DFT results

NiSnO2, 2D sheet by PET-OMat-S (machine-learned potential) (remark: doubtful: the cell and its end members may not have kept one structure) -> enthalpy of mixing from the two-dimensional end members SnO and NiO of the same structure type -8.463 meV per atom